r2SCAN+rVV10 gives RaTl2Po2 in R-3m an electron effective mass in the ab plane of 0.26 m_e and a m_e* along c of 0.71 m_e.

r²SCAN predicts that Na4CaU3N8 in R-3m has an electron effective mass in the ab plane of 8.5 m_e and a m_e* along c of 8.4 m_e.

r²SCAN predicts that La3Ta2O2N5 in I4/mmm has an electron effective mass in the ab plane of 0.14 m_e.

r2SCAN+U predicts that Ba2CuMn(P2O7)2 in P1 has an effective mass of electrons along the crystallographic a axis of 9.2 m_e.

r²SCAN predicts that Sm2DyYN4 in P2/m has an electron effective mass along [010] of 0.16 m_e, an effective mass of electrons at an angle of 11° to [10−1] of 0.17 m_e and an effective mass of electrons at an angle of 11° to [101] of 0.18 m_e.

r2SCAN+U+rVV10 predicts that C2H18MnN2O12S2 in P-1 has an effective mass of electrons at an angle of 13° to [101] of 0.63 m_e, an electron effective mass at 9° from the normal to the ac plane of 0.81 m_e and an effective mass of electrons at an angle of 12° to [10−1] of 1.1 m_e.

r²SCAN predicts that BaMg2FeH8 in P-3m1 has an electron effective mass in the ab plane of 0.83 m_e and a m_e* along c of 0.72 m_e.

r²SCAN predicts that Na2Np2VS6 in C2/m has an electron effective mass along [010] of 6.4 m_e and an effective mass of electrons along the crystallographic a axis of 7.6 m_e.

r2SCAN+U gives Na8Mn4O11 in P1 an effective mass of electrons at an angle of 21° to [1−10] of 5.5 m_e, a conduction-band effective mass at 9° from the c axis of 9.0 m_e and an effective mass of electrons at an angle of 30° to [110] of 16 m_e.

r²SCAN gives Rb2H(BH4) in Imm2 a m_e* along c of 0.92 m_e, an effective mass of electrons along the crystallographic a axis of 1.5 m_e and an electron effective mass along [010] of 1.8 m_e.

r2SCAN+U gives Ni3Cr10O18 in P-3 an electron effective mass in the ab plane of 9.6 m_e.

r2SCAN+rVV10 gives Na2CeAcS4 in P2/m an electron effective mass along [010] of 6.7 m_e, an effective mass of electrons at an angle of 6° to [10−1] of 10 m_e and an effective mass of electrons at an angle of 9° to [101] of 18 m_e.

r2SCAN+U predicts that MgV3O7 in Pnma has a m_e* along c of 14 m_e and an electron effective mass along [010] of 19 m_e.

r²SCAN predicts that HgCo(SCN)4 in I-4 has an electron effective mass in the ab plane of 5.0 m_e and a m_e* along c of 9.3 m_e.

r2SCAN+rVV10 predicts that Cs2Ag2ZrTe4 in C222 has an effective mass of electrons along the crystallographic a axis of 0.46 m_e, a m_e* along c of 0.67 m_e and an electron effective mass along [010] of 0.89 m_e.

r2SCAN+rVV10 gives LiCdPSe4 in I-4 an electron effective mass in the ab plane of 1.4 m_e and a m_e* along c of 0.88 m_e.